Simulation summary

r2SCAN with semicore states run on low-density amorphous InGaZnO4 (5.53 g/cm³), 96 O atoms, quenched, defect-free, sample ID 6 (remark: such values missed their lab check; a learned potential made the glass) finished: mean size of the quadrupole coupling C_Q of ¹⁷O (over all) = 4.01 MHz, mean size of the quadrupole coupling C_Q of ¹⁷O (over the 56 bonded to 3 metals) = 4.96 MHz, mean size of the quadrupole coupling C_Q of ¹⁷O (over the 39 bonded to 4 metals) = 2.62 MHz